Ba2CuWO6 [I4/mmm], neutral O vacancy (5-fold site), 30-atom cell
functional: r2SCAN+D3(BJ)-ATM
total spin magnetic moment of the cell: 1 μ_B
largest local spin magnetic moment μ_spin: 0.386 μ_B

YCo₃O₆ [C2/m, No. 12], cadmium at the cobalt position (site 1 of 2), 1 in every 9 substituted
functional: PBEsol
total spin magnetic moment of the cell: 1 μ_B
largest local spin magnetic moment μ_spin: 0.108 μ_B

α-diarsenic tritelluride [C2/m, No. 12], iron at the arsenic position (6-fold site), 1 in every 12 substituted
functional: DD-RSH-CAM
total spin magnetic moment of the cell: 5 μ_B
largest local spin magnetic moment μ_spin: 3.994 μ_B

K₂RuBr₆ [C2/m, No. 12], neutral hydrogen interstitial, 36-atom host supercell
functional: LC-ωPBE
total spin magnetic moment of the cell: 7 μ_B
largest local spin magnetic moment μ_spin: 2.497 μ_B

Ca4LaB3O10 [Cm], Cl substituting for O (site 2 of 6), 1 in 20
functional: r²SCAN
total spin magnetic moment of the cell: 1 μ_B
largest local spin magnetic moment μ_spin: 0.118 μ_B

MoSn₂O₆ [P4₂/mnm, No. 136], sulfur at the oxygen position (site 1 of 2), 1 in every 24 substituted
functional: r2SCAN+D3(BJ)
total spin magnetic moment of the cell: 8 μ_B
largest local spin magnetic moment μ_spin: 1.301 μ_B

pyrochlore-type lanthanum zirconium oxide, europium at the lanthanum position, 1 in every 8 substituted
functional: r²SCAN
total spin magnetic moment of the cell: 6 μ_B
largest local spin magnetic moment μ_spin: 6.067 μ_B

trilithium hexafluorovanadate (Li₃VF₆) [C2/c, No. 15], neutral fluorine-site vacancy (site 1 of 9), 60-atom host supercell
functional: WC
total spin magnetic moment of the cell: 13 μ_B
largest local spin magnetic moment μ_spin: 1.776 μ_B

BeLa₃AlS₇ [P6₃, No. 173], phosphorus at the sulfur position (site 1 of 3), 1 in every 28 substituted
functional: PBEsol
total spin magnetic moment of the cell: 1 μ_B
largest local spin magnetic moment μ_spin: 0.272 μ_B

Ba₂CaS₃ [P3̄m1, No. 164], arsenic at the sulfur position (next to 3 Ba and 3 Ca), 1 in every 12 substituted
functional: LDA
total spin magnetic moment of the cell: 1 μ_B
largest local spin magnetic moment μ_spin: 0.551 μ_B

RbBeF₃ [P2₁2₁2₁, No. 19], neutral fluorine-site vacancy (site 3 of 3), 40-atom host supercell
functional: r²SCAN
total spin magnetic moment of the cell: 1 μ_B
largest local spin magnetic moment μ_spin: 0.063 μ_B

delafossite LaCuO2 [R-3m], Te substituting for Cu, 12.5% Te
functional: r²SCAN
total spin magnetic moment of the cell: 1 μ_B
largest local spin magnetic moment μ_spin: 0.163 μ_B